Calculated properties

Calculations on the (001) surface of TlCu4S3 (P4/mmm) (ending in half a plane of Tl over S) with r2SCAN meta-GGA yield an out-of-plane displacement of outer thallium atoms (positive away from the slab centre) of -0.45 angstrom. With r2SCAN with HSE06 band edges, we obtain for a lithium vacancy in KLi₄NbO₅ (#2) (Wyckoff site 2i, x = 0.16, y = -0.0, z = 0.38) (remark: further charges may be stable) a zero-phonon line for electron capture in charge state 0 of 4.04 eV, an E_rel (e⁻ capture at q = 0) of 1.45 eV, an average phonon energy ⟨ħω⟩ for electron trapping at a defect of charge 0 of 60 meV, a Huang–Rhys factor (lower bound) for electron capture in the 0 charge state of 24.2, a classical electron capture barrier ΔEb (initial charge 0) of 1.16 eV and a free-to-bound emission peak (radiative electron capture, initial q = 0) of 2.59 eV. Calculations on an oxygen vacancy in MgPd₂PtO₆ (#65) (8p site (0.21, 0.37, 0)) with r2SCAN with HSE06 band edges yield a number of unpaired electrons in the 0 charge state of 0.00 and a number of unpaired electrons in the -1 charge state of 1. Calculations on a (100)-oriented YAuAl surface (#62) (Y-terminated, with Al beneath) with r2SCAN meta-GGA yield an out-of-plane displacement of outer yttrium atoms (positive away from the slab centre) of -0.29 angstrom. Calculations on Ba₅Sb₄ (#64) with r2SCAN+rVV10 with HSE06 band edges (remark: only lower bounds) yield a p-type doping limit above the VBM of -0.65 eV and an n-type pinning energy below the conduction band minimum of -0.22 eV. Calculations on interstitial iron in indium arsenide (InAs) (growth conditions giving the lowest defect formation energy) with r2SCAN+rVV10 with HSE06 band edges (remark: further charges may be stable) yield a ΔHf (EF = E_VBM + Eg/2) of 1.55 eV. Calculations on InAt₂ (#52) with r2SCAN+rVV10 yield a nearest-neighbour In–At distance of 2.83 angstrom. Calculations on the (110) surface of dicalcium cuprate (Ca₂CuO₃) (#71) (O-terminated, with Ca₂CuO₂ beneath, from the bulk band edges) with r2SCAN meta-GGA yield a conduction band minimum below the vacuum level of 4.06 eV. Calculations on a (111)-oriented CaCTeO₅ surface (#61) (O-terminated, with 3 O beneath, from the bulk band edges) with r2SCAN meta-GGA yield a conduction band minimum below the vacuum level of 2.11 eV. With r2SCAN meta-GGA, we obtain for a (010)-oriented orthorhombic lanthanum lutetium oxide surface (terminated by half a plane of LaO, with O beneath, from the bulk band edges) a conduction band minimum below the vacuum level of -0.69 eV. Calculations on a (010)-oriented Ce₂NiB₁₀ surface (#55) (B-terminated, with Ni beneath) with r2SCAN meta-GGA yield a workfunction of 5.06 eV. Calculations on the (001) surface of NH4NaSO4·2H2O (P212121) (ending in H over H and 2 O) with r2SCAN+rVV10 yield an E − E_VBM of occupied surface states of 0.46 eV and a half the trace of the surface stress tensor (tensile positive) of 0.2 N/m. Calculations on N on Se's site in Cu2ZnSnSeS3 (P1) (in the growth that favours it most) with r2SCAN with HSE06 band edges (remark: further charges may be stable) yield a formation energy E_f of the defect with charge -1 for a Fermi level at the top of the valence band of 3.31 eV. With HSE06 hybrid DFT, we obtain for a complex of a substitutional germanium dopant and a substitutional zinc dopant in silicon (Si) (remark: another spin is within 0.1 eV) a net spin moment at charge +1 of 3 μ_B and a net spin moment at charge 0 of 2 μ_B. Calculations on an oxygen vacancy in BaPr₂Sc₂O₇ (#136) (Wyckoff position 8j (0.31, 0.31, 0.29)) with r2SCAN with HSE06 band edges (remark: further charges may be stable) yield a full width at half maximum of the emission band at room temperature for hole capture at charge +1 of 0.56 eV. With r2SCAN meta-GGA, we obtain for the (10-1) surface of Sc4SiTe3 (P2/c) (ending in Sc over Sc2SiTe3) an out-of-plane displacement of outer scandium atoms (positive away from the slab centre) of -0.41 angstrom. With r2SCAN meta-GGA, we obtain for a (111)-oriented cubic Laves phase HfW₂ surface (terminated by half a plane of W, with Hf beneath) an out-of-plane displacement of outer tungsten atoms (positive away from the slab centre) of -0.23 angstrom. With r2SCAN+rVV10 with HSE06 band edges, we obtain for interstitial selenium in Ba₃P₂Se₈ (#14) (growth conditions giving the lowest defect formation energy) a ΔHf (EF = E_VBM + Eg/2) of 1.06 eV. With HSE06 hybrid DFT, we obtain for a (100)-oriented CaLa₂Se₄ surface (#122) (terminated by half a plane of Se, with La, 2 Se and 2 La beneath, from the bulk band edges) a VBM depth below vacuum of 5.25 eV. Calculations on a small electron polaron in boron disulfide (BS₂) (#14) with r2SCAN+rVV10 yield a stabilisation energy of the self-trapped state of 0.73 eV, a trap level below the conduction band edge of 1.81 eV, an energy cost of the lattice distortion of 1.08 eV and a hopping barrier of 0.55 eV. With r2SCAN with HSE06 band edges, we obtain for N on Si's site in CaSiN2 (Pbca) (site 8c at 0.23 0.52 0.81) (remark: further charges may be stable) an ε(+/−) − Ev of 1.81 eV, an Ec − ε(+/−) of 2.93 eV, an ε(−/2−) − Ev of 2.59 eV, an Ec − ε(−/2−) of 2.15 eV, an ε(2−/3−) − Ev of 3.04 eV and an Ec − ε(2−/3−) of 1.71 eV. With r2SCAN with HSE06 band edges, we obtain for O vacancy in ferroelectric LiNbO3 (R3c) (remark: further charges may be stable) a full width at half maximum of the emission band at room temperature for hole capture at charge +1 of 0.59 eV. Calculations on a (110)-oriented Sr₃Ga₂P₄ surface (#15) (Sr-terminated, with P beneath, from the bulk band edges) with r2SCAN meta-GGA yield a VBM depth below vacuum of 3.08 eV. Calculations on a chemically disordered alloy of Hf(S₁₋ₓTeₓ)₂ (x = 0.2595) (#164) with r2SCAN+rVV10 yield a formation energy per atom of -1.57 eV per atom.